With HSE06 on r2SCAN geometries, we obtain for a Zn atom (bonded to 4 O; 3.41 Å from the defect) at an O vacancy (charge 0; the missing O was bonded to 1 Ga and 3 Zn; nearest metals Zn at 1.4 Å, Zn at 1.8 Å, Zn at 1.9 Å, Ga at 3.0 Å and Zn at 3.4 Å) in a-Ga-Zn-O (cation ratio Ga:Zn = 1:5) (remark: such values missed their lab check; a learned potential made the glass; includes a lasting rearrangement of the glass) a C_Q(⁶⁷Zn) of 31.6 MHz.
With rev-vdW-DF2, we obtain for the reaction AlI3* → AlI2* + I* on Al-terminated γ-TiAl(110) precovered with 8.8 Cl per nm² (supercell area of 1.37 nm²) (remark: this method missed its lab check on clean surfaces' barriers; the surface itself rearranges; the layer rearranges into a higher form than its reference, and a lower one may exist; the layer has a lower arrangement that the search missed; the search may have missed a lower arrangement of the layer; may include a further rebuilding of the surface; the layer is metastable) an Ea from the adsorbed reactant of 0.60 eV.
With r2SCAN + T-matrix and Boltzmann transport, we obtain for Si-site Re in 3C-silicon carbide (F4̄3m) (q = +1, S = 2/2, without phonon–carrier scattering, n_def = 1×10²⁰ cm⁻³) (remark: this method missed its lab check on dopants that give free carriers; leaves out scattering by the defect's spin or reorientation) a lattice thermal conductivity at 300 K with defect scattering from the mass difference only of 176 W/m·K.
With rev-vdW-DF2, we obtain for the reaction SiHI2* → SiI2* + H* on Si/Ti-terminated C54-TiSi2(131) (axes a < b < c) (remark: a lower path, on which other bonds change too, may exist) a Si-H bond length in the transition state (breaking bond) of 2.99 Å, a ν‡ (magnitude of the imaginary frequency, fixed slab) of 380 cm⁻¹, a net atomic Bader charges summed over the adsorbate in the transition state of -0.95 e and a zero-point energy correction to the forward activation energy of -0.09 eV.
Calculations on AlCp adsorbed on Al/Cu-terminated η2-CuAl(001) (axes b < c < a) with detailed balance with unit sticking on r2SCAN+rVV10//rev-vdW-DF2 (remark: the same calculation in rev-vdW-DF2 missed its lab check on binding energies) yield a log10 of the desorption rate constant in s⁻¹ at 200 °C of 1.5, a log10 of the desorption rate constant in s⁻¹ at 300 °C of 3.9 and a log10 of the desorption rate constant in s⁻¹ at 400 °C of 5.6.
With PBE0-D3(BJ)//ωB97X-D3(BJ), we obtain for the encounter complex of MoI₄ and N₂H₄ en route to the oxidative-addition product Mo(NH₂)₂I₄ in the gas phase (triplet state) (remark: not checked against measurements) a ΔH(298 K) relative to separated reactants of -104.9 kJ/mol.
With PBEsol, we obtain for the band of the skeletal bend at C bonded to O and Ru (mixed with the skeletal bend at Ru bonded to two C and three O; the higher in wavenumber of 2 such; 2 modes per cell) at the reacting site after the step O-Ru(C5H5)(CO)2* + H2O → O-Ru(OH)(CO)2* + CpH (earlier: RuCpEt(CO)2 binds at O-H and loses Et as C2H6) on alpha-cristobalite SiO₂ (101) surface carrying 4.9 × 10¹⁴ single silanols/cm² (1.6 nm² surface cell) (remark: not checked against measurements; the product may have lower forms) an IR intensity per cell with the field normal to the surface of 1.4 km/mol.
Calculations on C on O's site with added H near the interface of amorphous Al2O3 on amorphous InGaZn4O7 (0.3 Å into the amorphous Al2O3 from interface 1) with HSE06 (remark: one site in one model) yield a net spin moment, q = +4 of 1 Bohr magnetons and a largest atomic Hirshfeld spin population, on C, charge state +4 of 0.41 Bohr magnetons.
Calculations on an isolated [100] wire in vacuum, 1.52 nm in diameter, of osmium monosilicide (Pm3̄m) (wire stoichiometry Os₂₁Si₂₁, 42 atoms in the 1D unit cell) with PBEsol on rescaled r2SCAN geometries (remark: not checked against measurements) yield an E − E_bulk per atom at 0 K of 0.577 eV/atom and an excess energy per unit nominal surface area at 0 K of 2.77 J/m2.
Calculations on an In atom (bonded to 6 O; to 5 O without the defect; 3.93 Å from the defect) at an O vacancy with one H 2.7 Å away (charge -1; as H on metal; the missing O was bonded to 1 In, 1 Ga and 1 Zn; the metals nearest to the vacant site are Zn at 1.8 Å, In at 1.8 Å, In at 2.8 Å, In at 2.9 Å and Ga at 3.1 Å) in a-InGaZnO (In:Ga:Zn = 4:2:3) with HSE06 on r2SCAN geometries (remark: such values missed their lab check, which had only other elements; a learned potential made the glass; metals trap two of the electrons, and in HSE06 such forms are almost never as stable as charge +1) yield a ¹¹⁵In C_Q of -140 MHz.
With PBEsol on HSE06 geometries, we obtain for a complex of In-site Si and a missing In atom in indium phosphide (charge -1, spin 1/2, about C1 symmetry, nucleus: In with 4 P at 2.54 to 2.61 Å, 2.55 Å from the atom with the most spin) (remark: the isotropic part lacks core polarization) an A_iso(¹¹⁵In) of -72.5 MHz and a b(¹¹⁵In) (A∥ = a + 2b) of 3.12 MHz.
Calculations on an I atom (bonded to Si) of intact adsorbed SiH2I2 on hydroxylated wurtzite ZnO(0001), with 5.6 bridging OH per nm² (coverage 0.92 per nm²) with PBEsol ΔSCF on r2SCAN+rVV10 geometries (remark: its lab check passed, but had no case like this; the slab has an unscreened polarization field; the slab's own field lowers the top's lines by roughly 0.2 eV against the substrate's; at best metastable, as a reacted form is lower; a bond of the surface opens) yield an I 3d5/2 core-level binding energy (CLBE, from the surface's pre-adsorption vacuum level, aligned to one measured peak) of 623.34 eV.
Calculations on the reaction Si(SiH3)4(g) → Si(SiH3)3* + SiH3* (dissociative adsorption; the two halves go to facing atoms of two dimer rows) at whichever two nearby dimer atoms give the lowest path (bare Si and bare Si) on clean Si(001)-2×1 (2.36 nm² cell) with rev-vdW-DF2//r2SCAN+rVV10 (remark: r2SCAN+rVV10 missed its lab check on barriers; a barrierless path may exist; a lower path may exist; a spin crossing wasn't calculated; other bonds change too; the saddle covers only part of the step; the saddle may be that of another motion) yield a ΔE‡ (from the adsorbed state) of 0.16 eV, a transition-state energy relative to the separated reactants of -0.68 eV, a reverse barrier of 3.14 eV and a ΔE‡_overall, largest rise from any state to a subsequent one of 0.16 eV.
With HSE06 ΔSCF on r2SCAN+rVV10 geometries, we obtain for a surface O atom (bonded to Zr, and to Ga of the adsorbate; accepting an H bond from O; 0.3 Å above the adsorbate-free surface's top heavy atom) beside the adsorbed product of the step O-H* + GaMe3 → O-GaMe2* + CH4 on monoclinic ZrO₂(1̄11) hydroxylated to 4.5 bridged OH groups/nm² (0.75 nm⁻² coverage) (remark: its lab check passed, but had no case like this; the product may have lower forms) an O 1s core-level binding energy (CLBE, from the surface's pre-adsorption vacuum level, aligned to one measured peak) of 533.74 eV and an O 1s chemical shift referenced to the substrate's own O 1s line of -0.90 eV.
With r2SCAN, we obtain for an In atom (bonded to 6 O at 2.06 to 2.45 Å) in amorphous In-Ga-Zn oxide (In:Ga:Zn = 1:4:1) (defect-free, quenched sample 7) (remark: such values missed their lab check, which had only other elements; a learned potential made the glass) a ¹¹⁵In C_Q of 250 MHz and an asymmetry parameter of the nuclear quadrupole interaction of 0.84.
Calculations on a complex of Zn-site Li and Zn-site Mg in IGZO (P2/m) (Ga and Zn ordered in rows, charge 0, spin 1/2, about C1 symmetry, nucleus: In with 6 O at 2.14 to 2.26 Å, 3.11 Å from the atom with the most spin) with r2SCAN on HSE06 geometries (remark: the isotropic part lacks core polarization) yield an A_iso(¹¹⁵In) of -14.9 MHz and a b(¹¹⁵In) (A∥ = a + 2b) of -0.43 MHz.
Calculations on C at a vacancy of Al near Al on Hf's site in AlHf (Cmcm) with r2SCAN (remark: not checked against measurements) yield a formation energy relative to that of interstitial C next to a vacancy of Hf of -0.24 eV.
Calculations on a complex of Hf-site Al and Cu at an interstitial site in monoclinic hafnium oxide (defect charge of +2) with r2SCAN yield a Bader charge of one O atom 1.4 Å from the defect center of -1.25 e, a Bader charge of one O atom 1.6 Å from the defect center of -1.19 e, a Bader charge of one O atom 1.9 Å from the defect center of -1.42 e, a Bader charge of one O atom 2.6 Å from the defect center of -1.39 e, a QTAIM charge on one O atom 2.8 Å away from the defect center (3rd highest of the 3 different values there) of -1.44 e and a Bader charge of one O atom 2.8 Å from the defect center (2nd highest of 3 distinct values at that distance) of -1.30 e.
Calculations on the bound P–vacancy pair, with the vacancy on the Os site, in AlOs (Pm3̄m) with RPBE on rescaled r2SCAN geometries (remark: not checked against measurements) yield a common logarithm of the vacancy content per matrix atom that puts half of the P in P–vacancy complexes at 100 °C of -60.5, a common logarithm of the vacancy content per matrix atom that puts half of the P in P–vacancy complexes at 400 °C of -34.2 and a common logarithm of the vacancy content per matrix atom that puts half of the P in P–vacancy complexes at 800 °C of -22.0.
Calculations on Si on Ga's site with added H near the interface of amorphous Al2O3 on β-Ga2O3(-201) (2.3 Å on the β-Ga₂O₃ side of interface 1) with HSE06 (remark: one site in one model; its depth differs with its charge; not checked against measurements) yield a passivation reaction energy (negative if exothermic) exchanging atoms with H2 molecules (Fermi level at mid-gap of β-Ga2O3) of -0.99 eV.
Calculations on the 10 O atoms (those within 4 Å of the defect) at interstitial H (charge -1; as H on metal; nearest metals Zn at 1.6 Å, Zn at 1.6 Å, Ga at 2.7 Å, Ga at 3.0 Å and Ga at 3.4 Å) in a-Ga-Zn-O (cation ratio Ga:Zn = 1:1) with r2SCAN (remark: not checked against measurements; a learned potential made the glass; usually not the lowest form at this charge; includes a lasting rearrangement of the glass; without the cell's charged background, about 0.2 eV higher per unit of positive charge) yield a mean initial-state ΔEB(O 1s) relative to the same atoms with no defect of 0.05 eV.
With LC-ωPBE-D3(BJ)/SMD//B3LYP-D4 with no outer waters and a literature proton hydration energy, we obtain for the deprotonation of [Pt(C₂H₈N₂)(H₂O)₂]²⁺ in water to give [Pt(C₂H₈N₂)(OH)(H₂O)]⁺ and H⁺ (ligand, in any protonation state: ethylenediamine) (remark: the same calculation in ωB97M-V/SMD missed its lab check; the method's mean absolute error on like measurements is 4.1 log units) an ionisation constant pKa at 25 °C of 4.5.
Calculations on the reaction of H₃PO₄ with AlCl₂(H₂O)–PH₂ (model compound for AlP) that cleaves the Al–P linkage in aqueous solution (with 3 extra explicit water molecules and 1 M etchant, route where the new group first attaches to the metal) with ωB97M-V/C-PCM//B3LYP-D4 (remark: this method missed its lab check; includes the metal's uptake of water; the metal may hold too few waters) yield a G(product complex) − G(separated reactants) at 25 °C of -130.8 kJ/mol.
With RPBE ΔSCF on r2SCAN+rVV10 geometries, we obtain for a Si atom (bonded to 4 W of the surface) of reacted SiH2 (split into Si (on W) and 2 × H (on W)) on clean W(110) (0.88 nm⁻² coverage) (remark: not checked against measurements; other products may be lower) a XPS chemical shift of Si 2p3/2 vs. Si bonded to 2 H in SiH₂(g) (adsorbate-free surface work function added) of -5.37 eV.